First-principles data

HISS + one-dimensional multiphonon theory with HSE06 coupling predicts that a zinc-on-boron substitution in zincblende boron nitride (net spin 2 μB at charge +1 and 1 μB at charge 0) (remark: such values missed their lab check badly, and real capture can be far faster) has a hole-capture cross section of the 0 charge state at 300 K, direct multiphonon process of 1.9e-14 cm².
DD-r2SCAN predicts that H_i–H_i in β-silicon nitride (net spin 0 μB at charge +2 and 1 μB at charge +1) (remark: one charge is never the lowest (negative U); the pair isn't bound at some charges) has a configuration-coordinate difference ΔQ between the q = +2 and q = +1 equilibrium geometries of 1.95 amu^½ Å and a ΔR_max between charge states +2 and +1 of 1.42 angstrom.
rev-vdW-DF2 gives an ordered monolayer of the amine C10H6F17N (R-NH2 → RNH2*, R = 1H,1H,2H,2H-perfluorodecyl) on bare rutile SnO2(110) (2.33 molecules per nm², 1 per cell) (remark: sensitive to the slab's thickness) a count of tail torsion angles in the gauche state of 0 per cell, an average number of bonds anchoring the adsorbate to the surface of 1 per molecule and a distance from the adsorbed molecule's N to the surface Sn it is bonded to of 2.28 angstrom.
DFT (r2SCAN) predicts that C_i at the 90° C-core Shockley partial in the basal plane of hexagonal SiC (silicon carbide) [P63mc] (4H polytype, Burgers vector 1/3⟨1-100⟩, line along ⟨11-20⟩, glide plane (0001), core structure: glide set, with the single-period reconstruction, one defect per 12.3 Å of line) (remark: this method missed its lab check in Si; may include the metastable core's own relaxation) has a segregation energy to the dislocation for charge state 0, sign chosen so that positive means attraction of 5.56 eV, a segregation energy to the dislocation for charge state +2, sign chosen so that positive means attraction of 4.76 eV, a segregation energy to the dislocation for charge state +1, sign chosen so that positive means attraction of 4.93 eV and a segregation energy to the dislocation for charge state -1, sign chosen so that positive means attraction of 5.96 eV.
DFT (r2SCAN) gives polar orthorhombic (Pca21) ZrO2 with La on 6.25% of the cation sites and Cl on 3.12% of the anion sites (stress-free, one quasi-random Zr30La2O62Cl2 cell, uniform polarization reversal with oxygen crossing the cation planes, through Pbcm) (remark: not checked against measurements) a switching barrier Eb of 114.9 meV per formula unit, an energy difference between the reversed and initial states at fixed dopant positions of 26.6 meV per formula unit and a switched charge density along c divided by two (Ps) of 63.3 μC/cm².
ωB97M-V//ωB97X-D3(BJ) (ωB97X-V for some structures) predicts that the reactant complex of the gas-phase ligand exchange WH3(O)F + BH3 → WH4(O) + BH2F (singlet) (remark: not checked against measurements) has a ΔH(298 K) relative to separated reactants of -115.7 kJ mol⁻¹.
LAK on r2SCAN geometries predicts that an O atom (bonded to 1 In and 3 Zn; to 1 In and 2 Zn without the defect; 3.31 Å from the defect) at interstitial H (charge -1; as a hydroxyl; nearest metals Zn at 2.5 Å, Zn at 2.6 Å, Zn at 2.7 Å, Zn at 2.7 Å and Zn at 2.8 Å) in non-crystalline In-Zn oxide of metal composition In:Zn = 1:3 (remark: such values missed their lab check; a learned potential made the glass; it may ionize in a larger cell; metals trap two of the electrons, and in HSE06 such forms are almost never as stable as charge +1; includes a lasting rearrangement of the glass) has a nuclear quadrupole coupling constant C_Q of ¹⁷O of -2.82 MHz.
HSE06 ΔSCF on r2SCAN geometries gives N_Se–Cl_Se in zinc-blende ZnSe [F-43m] (charge 0, atom: Zn with 1 N at 1.92 Å and 2 Se at 2.47 Å, 1.9 Å from the defect) (remark: such values missed their lab check, which had only other elements) a Zn 2p XPS chemical shift relative to the defect-free host of 0.06 eV.
DD-r2SCAN predicts that V_Sc–Zr_Sc in cubic scandium oxide [Ia-3] (in its lowest form at each charge) (remark: not checked against measurements) has a lowest eigenvalue of the elastic dipole tensor in charge state -2, with the Fermi level at the VBM (positive for lattice expansion) of 7.2 eV, a middle eigenvalue of the elastic dipole tensor, charge state -2, EF at the valence band maximum (positive for lattice expansion) of 8.5 eV and an elastic dipole tensor, max. principal value (q = -2, EF at VBM, > 0 for expansion) of 16.5 eV.
rev-vdW-DF2 gives gaseous Y2(OtBu)2(C5H5)4 (from the crystal with space group P21/c, 2 formula units per primitive cell, hypothetical packing copied from the Er analogue) a total dipole moment μ_tot of 0.00 D, a lowest harmonic frequency of 40 1/cm, a mean Y–O bond distance of 2.282 angstrom, a mean Y–C bond distance of 2.690 angstrom and a mean bridged Y–Y separation of 3.528 angstrom.
r2SCAN on HSE06 geometries predicts that P_Si–Al_Si in orthorhombic Si2N2O (disilicon dinitride oxide) [Cmc21] (charge +1, spin 1/2, about C1 symmetry, nucleus: N with 2 Si at 1.76 to 1.77 Å and 1 Al at 1.92 Å, with the most spin) has a CQ(¹⁴N) of 3.53 MHz and a Voronoi spin population of the atom of 0.644 electrons.
PBEsol on r2SCAN+rVV10 geometries predicts that a shorted capacitor of wurtzite Al0.67Sc0.33N (0001) between Ru(0001) electrodes (8 cation planes thick, ordered alloy with zigzag chains of the rarer cation, hcp Ru strained to fit the film, abrupt single-domain model, with 2/3 N added for each outermost cation at its top interface, polarized away from the top interface) (remark: not checked against measurements) has an Ez in the film (+z along the out-of-plane polarization) of -4.1 MV/cm.
DFT (PBEsol) gives the band of the skeletal bend at N bonded to two C, Ru and Ti (2 modes per cell) at the reacting site after the step Ti(NMe2)4 → Ti(NMe2)3* + NMe2* on bare (0001)-oriented Ru (1.0 nm² cell) (remark: such values missed their lab check in r2SCAN+rVV10; the product may have lower forms) an intensity-weighted harmonic frequency ΣI_iω_i/ΣI_i of 450 1/cm.
DFT (r2SCAN) gives Re_Y in rhombohedral yttrium oxyfluoride a Re–O nearest-neighbour bond length for charge +4 of 1.76 angstrom, an off-center distance of the Re dopant, charge state +4 of 0.29 angstrom, a Re–O nearest-neighbour bond length for charge +3 of 1.77 angstrom, an off-center distance of the Re dopant, charge state +3 of 0.27 angstrom, a Re–O nearest-neighbour bond length for charge +2 of 1.87 angstrom and an off-center distance of the Re dopant, charge state +2 of 0.24 angstrom.
DFT (r2SCAN) predicts that a free-standing 0.45 nm thick (10-11) film of Ti [P63/mmc] (4 atomic layers, both faces Ti-terminated and cut 0.37 Å above the next layer) (remark: magnetic here, unlike the bulk, perhaps spuriously) has an optimized spacing between layers 1 and 2, counted from the top surface of 0.002 angstrom, an optimized spacing between layers 2 and 3, counted from the top surface of 1.991 angstrom and an optimized spacing between layers 3 and 4, counted from the top surface of 0.001 angstrom.
DFT (PBEsol) predicts that (Ca, Zr) co-substituted perovskite SrTiO3 (6 Ca on Sr sites and 6 Zr on Ti sites per 8 formula units) (one quasi-random cell, stress-free, space group P1, pseudocubic axes a ≤ b ≤ c, single domain at 0 K and fixed strain) (remark: the same calculation in r2SCAN+rVV10 missed its lab check; the perovskite cell's tilts and polarity may come from its cation order; the cell is polar, so this may be a frozen ferroelectric's response; omits the quantum motion that keeps real SrTiO3 non-polar) has a mean zero-frequency dielectric permittivity ε(0) of 54.2, a zero-frequency relative permittivity along a of 78.7, a static permittivity in the b direction of 50.5 and a static dielectric constant along c of 33.4.
DD-r2SCAN gives Tc_Mg in periclase (magnesium oxide) (net spin 3 μB at charge +2 and 2 μB at charge +1) (remark: such values missed their lab check) a lattice relaxation energy in charge state +2, starting from the relaxed structure of charge state +1 of 1.25 eV, a S (q = +2, from the q = +1 geometry) of 15, an effective mode energy in charge state +2, one-dimensional +2/+1 configuration coordinate of 80 meV, a lattice relaxation energy in charge state +1, starting from the relaxed structure of charge state +2 of 1.26 eV, a S (q = +1, from the q = +2 geometry) of 16 and an effective mode energy in charge state +1, one-dimensional +2/+1 configuration coordinate of 78 meV.
DFT (r2SCAN) gives an O atom (neighbours Zn at 1.99 Å (which has 3 O), In at 2.13 Å (5 O), In at 2.25 Å (6 O), In at 2.41 Å (5 O); 2.51 Å from the defect) at an O vacancy (charge 0; the missing O was bonded to 2 In and 2 Zn; nearest metals Zn at 1.6 Å, Zn at 1.7 Å, In at 2.0 Å, In at 2.3 Å and Ga at 3.3 Å) in non-crystalline In–Ga–Zn oxide with [In]:[Ga]:[Zn] = 5:1:3 (remark: such values missed their lab check; a learned potential made the glass; the structure isn't a minimum in HSE06) a nuclear quadrupole coupling constant C_Q of ¹⁷O of 5.51 MHz and a η (EFG) of 0.28.
r2SCAN molecular dynamics gives the recoil ejection of SiF2 from the surface of α-cristobalite SiO2(101) with 4.9 F per nm², then modified (O replaced by 2 F: 0.6 per nm²) (kick along the outward normal to the group SiF2 as a whole, which has 2 Si-O bonds to the surface and whose Si lies 1.00 Å below the highest atom, 1.63 nm² cell at 0 K) (remark: not checked against measurements; the threshold for a recoil of one of its atoms alone could be quite different) an ejection threshold energy, Si leaving as SiF2O of 17.2 eV.
rev-vdW-DF2 predicts that the reaction AlH(CH3)2* → Al(CH3)2* + H* on Al/Ni-terminated NiAl(110) precovered with 3.7 (Cp) per nm² (1.64 nm² cell) (remark: this method missed its lab check on clean surfaces' barriers; an adsorbed state may be short-lived; the layer rearranges into a higher form than its reference, and a lower one may exist) has a reverse reaction barrier with respect to separately adsorbed products of 0.21 eV.
rev-vdW-DF2 gives SiH3Cl(ads) → SiH2Cl(ads) + H(ads) on NiSi2(111) (Si termination, Ni precoverage 15.6 nm⁻²) (1.15 nm² cell) (remark: this method missed its lab check on clean surfaces' barriers) a reaction barrier measured from the adsorbed reactant of 0.14 eV, a reverse reaction barrier with respect to separately adsorbed products of 0.17 eV and an Ea,app (from the gas-phase reactant) of -1.66 eV.
r2SCAN on HSE06 geometries predicts that F_i–Ti_Zr in m-zirconia (charge -2, spin 1/2, about C1 symmetry, nucleus: Zr with 7 O at 2.08 to 2.25 Å, 3.39 Å from the atom with the most spin) (remark: hardly checked against measurements for such a metal; the isotropic part lacks core polarization; in a test radical the isotropic part was over 25% off the all-electron value) has a ⁹¹Zr anisotropic hyperfine coupling constant b (A∥ = a + 2b) of 0.35 MHz.
RPBE ΔSCF on r2SCAN+rVV10 geometries gives a Cl atom (in Cl4Ta; bonded to Ta, and to 2 Ru of the surface) of reacted TaCl5 (split into Cl4Ta (on Al and Ru) and Cl (on Al and Ru)) on clean (110)-oriented RuAl surface (coverage 1.00 per nm²) (remark: not checked against measurements; other products may be lower) a ΔEB(Cl 2p3/2) + Φ(adsorbate-free surface), relative to the average over 5 Cl bonded to Ta in gaseous TaCl5 of -2.51 eV.
optB88-vdW//rev-vdW-DF2 gives the reaction Ti(CH3)2Cp2* → Ti(CH3)Cp2* + CH3* on Si-terminated C54-TiSi2(111) precovered with 17.6 Ti per nm² (1.82 nm² cell) (remark: the same calculation in rev-vdW-DF2 missed its lab check on clean surfaces' barriers; the program warned about an electronic state; a lower path, on which other bonds change too, may exist; only an estimate, as no saddle converged; it binds differently on the clean surface) a transition-state energy relative to that on the clean surface, both referenced to the gas phase of -1.74 eV.